First-principles data

Ta10BiSb in C2/m, No. 12 was studied in hybrid DFT (HSE06) (remark: doubtful: it includes the strain energy of another functional's geometry), where its mixing energy relative to Ta5Bi and Ta5Sb in the Cmmm structure equals 2.232 meV per atom.